Relaxed structures from a DFT study of the reaction InCl3(g) → InCl2* + Cl* (dissociative adsorption; the two halves go to neighbouring atoms of two dimers in one row) at whichever two nearby dimer atoms give the lowest path (bare Ge and bare Ge) on clean Ge(001)-2×1

They can include metastable forms and reference structures, such as a clean host or a free molecule. Learned potentials proposed many of the starting structures, and made any amorphous part.

A slab (Cl3Ge112H32In), relaxed in r2SCAN+rVV10 with the first 64 atoms held:
148
Lattice="16.001 0 0 0 16.001 0 0 0 27.5" pbc="T T F"
H 2 0.829 6
H 6 0.829 6
H 10.001 0.829 6
H 14.001 0.829 6
H 2 3.171 6
H 6 3.171 6
H 10.001 3.171 6
H 14.001 3.171 6
H 2 4.829 6
H 6 4.829 6
H 10.001 4.829 6
H 14.001 4.829 6
H 2 7.171 6
H 6 7.171 6
H 10.001 7.171 6
H 14.001 7.171 6
H 2 8.83 6
H 6 8.83 6
H 10.001 8.83 6
H 14.001 8.83 6
H 2 11.172 6
H 6 11.172 6
H 10.001 11.172 6
H 14.001 11.172 6
H 2 12.83 6
H 6 12.83 6
H 10.001 12.83 6
H 14.001 12.83 6
H 2 15.172 6
H 6 15.172 6
H 10.001 15.172 6
H 14.001 15.172 6
Ge 2 2 7
Ge 6 2 7
Ge 10.001 2 7
Ge 14.001 2 7
Ge 2 6 7
Ge 6 6 7
Ge 10.001 6 7
Ge 14.001 6 7
Ge 2 10.001 7
Ge 6 10.001 7
Ge 10.001 10.001 7
Ge 14.001 10.001 7
Ge 2 14.001 7
Ge 6 14.001 7
Ge 10.001 14.001 7
Ge 14.001 14.001 7
Ge 0 2 8.414
Ge 4 2 8.414
Ge 8.001 2 8.414
Ge 12.001 2 8.414
Ge 0 6 8.414
Ge 4 6 8.414
Ge 8.001 6 8.414
Ge 12.001 6 8.414
Ge 0 10.001 8.414
Ge 4 10.001 8.414
Ge 8.001 10.001 8.414
Ge 12.001 10.001 8.414
Ge 0 14.001 8.414
Ge 4 14.001 8.414
Ge 8.001 14.001 8.414
Ge 12.001 14.001 8.414
Ge 4.024 0.004 9.811
Ge 7.964 0.002 9.808
Ge 12.061 0.005 9.825
Ge 15.967 0.004 9.828
Ge 4.018 4.003 9.823
Ge 7.961 3.995 9.836
Ge 12.04 3.995 9.827
Ge 15.956 4.002 9.814
Ge 4.033 8.002 9.821
Ge 7.962 8 9.823
Ge 12.038 7.999 9.846
Ge 15.97 8.002 9.838
Ge 4.014 11.995 9.82
Ge 7.967 12.001 9.834
Ge 12.061 11.996 9.814
Ge 15.965 11.999 9.817
Ge 1.976 4.008 11.147
Ge 10.036 11.954 11.13
Ge 10.009 15.987 11.113
Ge 2.001 -0.001 11.15
Ge 10.009 3.985 11.165
Ge 2.01 8.018 11.163
Ge 9.986 7.998 11.164
Ge 1.98 11.999 11.155
Ge 5.997 0.009 11.286
Ge 5.982 4.02 11.323
Ge 14.002 4.014 11.326
Ge 5.999 8.009 11.313
Ge 5.977 11.976 11.309
Ge 14.014 11.995 11.325
Ge 14.007 8.023 11.36
Ge 14.013 15.992 11.356
Ge 1.986 2.006 12.528
Ge 1.994 6.004 12.536
Ge 2.011 14.008 12.527
Ge 10.037 13.988 12.463
Ge 9.98 1.947 12.551
Ge 10.003 5.982 12.555
Ge 2.021 10.009 12.558
Ge 9.981 9.988 12.567
Ge 5.928 2.008 12.749
Ge 5.929 14.003 12.707
Ge 14.027 2.014 12.792
Ge 5.977 6.016 12.786
Ge 14.016 6.009 12.803
Ge 5.987 9.992 12.793
Ge 14.021 10.026 12.835
Ge 14.044 13.979 12.811
Ge 8.069 13.909 13.884
Ge 3.883 1.879 14.131
Ge 8.001 2.029 14.091
Ge 0.1 2.139 14.148
Ge 11.928 2.185 14.12
Ge 0.1 5.888 14.146
Ge 11.92 5.919 14.136
Ge 3.903 6.157 14.137
Ge 8.057 6.184 14.13
Ge 3.91 9.904 14.118
Ge 8.079 9.909 14.109
Ge 11.917 13.824 14.104
Ge 3.891 14.134 14.08
Ge 0.127 10.183 14.179
Ge 11.902 10.183 14.159
Ge 0.138 13.84 14.166
Ge 11.23 0 14.932
Ge 3.014 4.023 14.921
Ge 9.002 4.096 14.95
Ge 1.01 8.029 14.91
Ge 10.998 8.051 14.912
Ge 1.012 15.997 14.9
Ge 8.71 15.913 15.115
Ge 3.262 12.032 15.173
Ge 8.763 11.995 15.245
Ge 11.396 4.039 15.747
Ge 3.393 8.036 15.738
Ge 8.611 8.049 15.727
Ge 3.402 15.988 15.726
Ge 0.626 4.014 15.758
Ge 11.324 12.036 15.813
Ge 0.72 12.019 15.855
Cl 4.616 12.188 17.134
Cl 7.954 15.493 17.21
In 7.259 12.604 17.303
Cl 7.116 12.8 19.622

A slab (Cl3Ge112H36In), relaxed in r2SCAN+rVV10 with the first 64 atoms held:
152
Lattice="16.001 0 0 0 16.001 0 0 0 27.5" pbc="T T F"
H 2 0.829 6
H 6 0.829 6
H 10.001 0.829 6
H 14.001 0.829 6
H 2 3.171 6
H 6 3.171 6
H 10.001 3.171 6
H 14.001 3.171 6
H 2 4.829 6
H 6 4.829 6
H 10.001 4.829 6
H 14.001 4.829 6
H 2 7.171 6
H 6 7.171 6
H 10.001 7.171 6
H 14.001 7.171 6
H 2 8.83 6
H 6 8.83 6
H 10.001 8.83 6
H 14.001 8.83 6
H 2 11.172 6
H 6 11.172 6
H 10.001 11.172 6
H 14.001 11.172 6
H 2 12.83 6
H 6 12.83 6
H 10.001 12.83 6
H 14.001 12.83 6
H 2 15.172 6
H 6 15.172 6
H 10.001 15.172 6
H 14.001 15.172 6
Ge 2 2 7
Ge 6 2 7
Ge 10.001 2 7
Ge 14.001 2 7
Ge 2 6 7
Ge 6 6 7
Ge 10.001 6 7
Ge 14.001 6 7
Ge 2 10.001 7
Ge 6 10.001 7
Ge 10.001 10.001 7
Ge 14.001 10.001 7
Ge 2 14.001 7
Ge 6 14.001 7
Ge 10.001 14.001 7
Ge 14.001 14.001 7
Ge 0 2 8.414
Ge 4 2 8.414
Ge 8.001 2 8.414
Ge 12.001 2 8.414
Ge 0 6 8.414
Ge 4 6 8.414
Ge 8.001 6 8.414
Ge 12.001 6 8.414
Ge 0 10.001 8.414
Ge 4 10.001 8.414
Ge 8.001 10.001 8.414
Ge 12.001 10.001 8.414
Ge 0 14.001 8.414
Ge 4 14.001 8.414
Ge 8.001 14.001 8.414
Ge 12.001 14.001 8.414
Ge 4.056 0.004 9.822
Ge 7.984 0.005 9.818
Ge 12.044 0.003 9.824
Ge 15.977 0.003 9.825
Ge 4.017 4 9.83
Ge 7.946 4 9.827
Ge 12.012 3.999 9.824
Ge 15.947 4 9.823
Ge 4.058 7.999 9.826
Ge 7.984 7.997 9.821
Ge 12.039 8 9.83
Ge 15.978 7.999 9.828
Ge 4.025 11.999 9.816
Ge 7.958 12 9.824
Ge 12.027 11.998 9.813
Ge 15.958 12 9.822
Ge 2.018 0.004 11.139
Ge 2.021 8.003 11.144
Ge 1.986 11.999 11.142
Ge 10.002 11.99 11.133
Ge 1.969 4.003 11.157
Ge 9.978 3.996 11.156
Ge 10.011 8.009 11.163
Ge 10.016 15.998 11.152
Ge 6.028 0.009 11.318
Ge 5.977 4.002 11.335
Ge 13.977 4 11.321
Ge 6.031 7.995 11.327
Ge 14.01 8.008 11.331
Ge 5.98 11.995 11.314
Ge 13.989 11.999 11.316
Ge 14.011 15.997 11.328
Ge 2.003 1.996 12.544
Ge 9.952 1.999 12.538
Ge 2.006 6.008 12.544
Ge 9.957 5.994 12.53
Ge 2.038 9.997 12.522
Ge 9.994 10.014 12.527
Ge 2.035 14.009 12.508
Ge 10.02 13.985 12.492
Ge 6.009 2.004 12.795
Ge 14.01 2.001 12.786
Ge 6.013 5.996 12.799
Ge 14.012 5.999 12.785
Ge 6.01 9.997 12.777
Ge 13.978 10.013 12.795
Ge 6.006 14.005 12.753
Ge 13.984 13.991 12.788
Ge 8.12 13.871 14.01
Ge 3.924 1.873 14.133
Ge 11.899 1.965 14.092
Ge 0.088 2.141 14.146
Ge 0.091 5.864 14.144
Ge 8.101 5.885 14.138
Ge 11.901 6.038 14.087
Ge 3.926 6.133 14.136
Ge 3.92 9.861 14.096
Ge 0.102 10.031 14.087
Ge 11.862 10.034 14.102
Ge 8.106 10.104 14.081
Ge 0.107 13.976 14.08
Ge 11.869 13.965 14.09
Ge 3.917 14.146 14.074
Ge 8.088 2.118 14.15
Ge 1.058 0.05 14.946
Ge 3.024 4.003 14.923
Ge 10.898 4.003 14.982
Ge 1.056 7.955 14.951
Ge 8.699 8.013 15.232
Ge 3.379 12.011 15.163
Ge 8.696 15.95 15.166
Ge 11.204 8.025 15.336
Ge 0.863 12.006 15.347
Ge 11.202 15.969 15.326
Ge 11.141 12.007 15.383
Ge 8.602 12.017 15.591
Ge 3.45 15.986 15.747
Ge 0.631 4.003 15.756
Ge 8.519 4.005 15.779
Ge 3.445 8.014 15.759
H 11.71 7.988 16.787
H 0.35 12.01 16.795
H 11.804 12.017 16.775
H 11.676 15.995 16.788
Cl 4.299 12.08 17.22
Cl 7.964 8.097 17.306
Cl 7.892 15.652 17.264
In 7.222 12.77 18.04

A slab (Cl3Ge112H32In), relaxed in r2SCAN+rVV10 with the first 64 atoms held:
148
Lattice="16.001 0 0 0 16.001 0 0 0 27.5" pbc="T T F"
H 2 0.829 6
H 6 0.829 6
H 10.001 0.829 6
H 14.001 0.829 6
H 2 3.171 6
H 6 3.171 6
H 10.001 3.171 6
H 14.001 3.171 6
H 2 4.829 6
H 6 4.829 6
H 10.001 4.829 6
H 14.001 4.829 6
H 2 7.171 6
H 6 7.171 6
H 10.001 7.171 6
H 14.001 7.171 6
H 2 8.83 6
H 6 8.83 6
H 10.001 8.83 6
H 14.001 8.83 6
H 2 11.172 6
H 6 11.172 6
H 10.001 11.172 6
H 14.001 11.172 6
H 2 12.83 6
H 6 12.83 6
H 10.001 12.83 6
H 14.001 12.83 6
H 2 15.172 6
H 6 15.172 6
H 10.001 15.172 6
H 14.001 15.172 6
Ge 2 2 7
Ge 6 2 7
Ge 10.001 2 7
Ge 14.001 2 7
Ge 2 6 7
Ge 6 6 7
Ge 10.001 6 7
Ge 14.001 6 7
Ge 2 10.001 7
Ge 6 10.001 7
Ge 10.001 10.001 7
Ge 14.001 10.001 7
Ge 2 14.001 7
Ge 6 14.001 7
Ge 10.001 14.001 7
Ge 14.001 14.001 7
Ge 0 2 8.414
Ge 4 2 8.414
Ge 8.001 2 8.414
Ge 12.001 2 8.414
Ge 0 6 8.414
Ge 4 6 8.414
Ge 8.001 6 8.414
Ge 12.001 6 8.414
Ge 0 10.001 8.414
Ge 4 10.001 8.414
Ge 8.001 10.001 8.414
Ge 12.001 10.001 8.414
Ge 0 14.001 8.414
Ge 4 14.001 8.414
Ge 8.001 14.001 8.414
Ge 12.001 14.001 8.414
Ge 4.058 0.003 9.823
Ge 7.994 0.002 9.824
Ge 12.057 0.003 9.823
Ge 15.981 0.004 9.824
Ge 4.017 3.998 9.831
Ge 7.948 4 9.832
Ge 12.006 3.999 9.829
Ge 15.938 3.998 9.826
Ge 4.055 8 9.825
Ge 7.98 8 9.818
Ge 12.044 8 9.824
Ge 15.983 8 9.824
Ge 4.024 12 9.816
Ge 7.953 12 9.824
Ge 12.027 11.997 9.812
Ge 15.956 12.002 9.822
Ge 2.019 0.007 11.142
Ge 2.019 8.002 11.15
Ge 1.986 12.002 11.144
Ge 10.001 11.995 11.134
Ge 10.037 0.012 11.156
Ge 1.966 4 11.153
Ge 9.978 3.986 11.171
Ge 10.015 7.991 11.151
Ge 6.031 0.018 11.316
Ge 14.023 0.011 11.329
Ge 5.975 3.993 11.336
Ge 13.967 3.987 11.328
Ge 6.027 7.987 11.324
Ge 14.017 7.993 11.32
Ge 5.975 12.005 11.318
Ge 13.984 12.014 11.315
Ge 1.999 1.999 12.548
Ge 2.002 6.003 12.542
Ge 9.947 6.001 12.539
Ge 2.045 10.006 12.529
Ge 9.958 10 12.517
Ge 2.043 14.004 12.515
Ge 10.006 13.986 12.504
Ge 9.958 1.995 12.572
Ge 6.016 1.999 12.808
Ge 13.968 1.999 12.812
Ge 6.005 5.989 12.797
Ge 14.007 5.994 12.782
Ge 5.99 9.996 12.764
Ge 14.001 10.009 12.762
Ge 6 14.019 12.756
Ge 13.972 14.005 12.786
Ge 8.108 13.946 14.022
Ge 3.923 1.869 14.134
Ge 0.069 2.146 14.136
Ge 0.083 5.857 14.137
Ge 8.085 5.857 14.137
Ge 11.903 6.02 14.092
Ge 3.919 6.128 14.132
Ge 3.921 9.852 14.105
Ge 0.094 10.043 14.095
Ge 11.902 9.961 14.085
Ge 8.071 10.085 14.08
Ge 0.091 13.976 14.079
Ge 3.921 14.162 14.083
Ge 11.892 14.197 14.142
Ge 11.88 1.83 14.161
Ge 8.089 2.08 14.169
Ge 1.043 0.058 14.931
Ge 10.932 3.936 14.932
Ge 3.019 3.997 14.921
Ge 1.043 7.952 14.931
Ge 10.998 12.073 14.914
Ge 8.646 7.994 15.232
Ge 3.399 12.016 15.155
Ge 8.827 15.961 15.221
Ge 11.178 7.992 15.379
Ge 0.855 12.016 15.377
Ge 8.573 12.031 15.54
Ge 0.625 3.999 15.75
Ge 8.562 3.986 15.759
Ge 3.428 8.005 15.759
Ge 3.43 15.993 15.754
Ge 11.348 15.999 15.82
Cl 4.347 12.083 17.201
Cl 7.722 15.638 17.218
Cl 7.882 8.098 17.292
In 7.232 12.865 18.038

A slab (Cl3Ge112H32In), relaxed in r2SCAN+rVV10 with the first 64 atoms held:
148
Lattice="16.001 0 0 0 16.001 0 0 0 27.5" pbc="T T F"
H 2 0.829 6
H 6 0.829 6
H 10.001 0.829 6
H 14.001 0.829 6
H 2 3.171 6
H 6 3.171 6
H 10.001 3.171 6
H 14.001 3.171 6
H 2 4.829 6
H 6 4.829 6
H 10.001 4.829 6
H 14.001 4.829 6
H 2 7.171 6
H 6 7.171 6
H 10.001 7.171 6
H 14.001 7.171 6
H 2 8.83 6
H 6 8.83 6
H 10.001 8.83 6
H 14.001 8.83 6
H 2 11.172 6
H 6 11.172 6
H 10.001 11.172 6
H 14.001 11.172 6
H 2 12.83 6
H 6 12.83 6
H 10.001 12.83 6
H 14.001 12.83 6
H 2 15.172 6
H 6 15.172 6
H 10.001 15.172 6
H 14.001 15.172 6
Ge 2 2 7
Ge 6 2 7
Ge 10.001 2 7
Ge 14.001 2 7
Ge 2 6 7
Ge 6 6 7
Ge 10.001 6 7
Ge 14.001 6 7
Ge 2 10.001 7
Ge 6 10.001 7
Ge 10.001 10.001 7
Ge 14.001 10.001 7
Ge 2 14.001 7
Ge 6 14.001 7
Ge 10.001 14.001 7
Ge 14.001 14.001 7
Ge 0 2 8.414
Ge 4 2 8.414
Ge 8.001 2 8.414
Ge 12.001 2 8.414
Ge 0 6 8.414
Ge 4 6 8.414
Ge 8.001 6 8.414
Ge 12.001 6 8.414
Ge 0 10.001 8.414
Ge 4 10.001 8.414
Ge 8.001 10.001 8.414
Ge 12.001 10.001 8.414
Ge 0 14.001 8.414
Ge 4 14.001 8.414
Ge 8.001 14.001 8.414
Ge 12.001 14.001 8.414
Ge 4.051 0 9.825
Ge 7.988 -0.002 9.833
Ge 15.991 0.002 9.827
Ge 4.009 3.999 9.821
Ge 7.937 4 9.826
Ge 12.017 3.999 9.827
Ge 15.946 3.999 9.82
Ge 4.047 7.998 9.823
Ge 7.972 7.999 9.818
Ge 12.06 7.999 9.824
Ge 15.989 7.997 9.821
Ge 4.004 12.003 9.818
Ge 7.937 12.003 9.821
Ge 12.034 12.006 9.819
Ge 15.955 12.004 9.821
Ge 12.069 15.998 9.834
Ge 1.97 3.998 11.147
Ge 9.971 4.002 11.149
Ge 10.02 7.987 11.129
Ge 9.986 12.005 11.119
Ge 2.017 8.005 11.154
Ge 1.973 12.001 11.157
Ge 2.023 15.991 11.159
Ge 10.039 15.995 11.164
Ge 6.022 0.004 11.326
Ge 5.965 4.001 11.324
Ge 13.98 3.993 11.327
Ge 6.016 7.994 11.321
Ge 14.03 8.007 11.325
Ge 5.962 12.008 11.313
Ge 13.991 12.014 11.326
Ge 14.038 15.996 11.343
Ge 1.998 2.001 12.535
Ge 1.996 5.997 12.533
Ge 9.958 6.001 12.532
Ge 2.018 9.996 12.535
Ge 9.994 10.006 12.476
Ge 2.022 13.999 12.544
Ge 9.995 2.004 12.552
Ge 9.994 13.975 12.553
Ge 5.98 2.003 12.786
Ge 14.022 2.002 12.802
Ge 5.982 5.993 12.788
Ge 14.043 6.001 12.777
Ge 5.956 10.006 12.754
Ge 14.079 10.014 12.78
Ge 5.952 14.006 12.78
Ge 14.052 13.996 12.818
Ge 11.937 10.007 14.033
Ge 8.08 10.118 13.995
Ge 3.905 1.865 14.137
Ge 11.925 1.87 14.138
Ge 0.105 2.123 14.148
Ge 8.062 2.142 14.132
Ge 8.073 5.861 14.117
Ge 11.925 6.003 14.068
Ge 3.905 6.135 14.131
Ge 3.89 9.897 14.1
Ge 8.041 13.922 14.105
Ge 3.886 14.094 14.127
Ge 11.937 14.168 14.138
Ge 0.107 5.875 14.151
Ge 0.141 10.163 14.17
Ge 0.138 13.836 14.171
Ge 8.975 0.024 14.929
Ge 3.016 4.001 14.92
Ge 1.023 8.012 14.911
Ge 11.011 12.069 14.946
Ge 1.02 15.988 14.91
Ge 10.95 3.95 14.955
Ge 8.632 8.033 15.15
Ge 3.219 11.985 15.214
Ge 11.153 8.021 15.257
Ge 8.575 11.98 15.581
Ge 3.411 8.024 15.727
Ge 3.4 15.981 15.734
Ge 11.368 0.014 15.752
Ge 0.626 3.997 15.759
Ge 8.562 4.011 15.768
Ge 0.685 11.997 15.844
Cl 4.457 11.914 17.165
Cl 11.843 8.058 17.33
Cl 7.869 8.284 17.258
In 7.136 11.092 18.041
